DFT results

According to r2SCAN, Cl substituting for O (12-fold site) in La2O3 (C2/m) (under -4.5% of biaxial strain in the (11-20) plane, 1 in 15) (remark: doubtful: it includes the strain energy of another functional's geometry) has a substitution energy E_sub of 3.96 eV.
According to r2SCAN, a Ga-for-Si substitution (GaSi) in willemite-II trisilicon tetranitride (1 in 12) has a substitution energy E_sub of 3.20 eV.
At the PET-MAD-S 1.6 (machine-learned potential) level, a P-for-Ge substitution (PGe) in ordered Sn0.875Ge0.125 (P-43m) (1 in 4) shows a substitution energy E_sub of 0.24 eV.
At the PBE level, an Au-for-Mg substitution (AuMg) in MgO3Zn2 (P3m1) (under +0.75% of biaxial strain in the (0001) plane ({111} on the underlying cubic axes), 1 in 4) shows a substitution energy E_sub of 6.96 eV.